[r2SCAN] amorphous InGaZnO4, O atom (bonded to 2 In, 1 Ga and 1 Zn; 3.20 Å from the defect) at an O vacancy (charge 0; the missing O was bonded to 2 In and 1 Zn; nearest metals In at 1.7 Å, In at 2.0 Å, Zn at 2.6 Å, Ga at 3.4 Å and Ga at 3.7 Å) (remark: not checked against measurements; a learned potential made the glass; with the core hole its sign may differ): initial-state O 1s binding-energy shift (relative to its element's mean in the defect-free film) = -0.03 eV, initial-state O 1s binding-energy shift (relative to the same atom without the defect) = 0.04 eV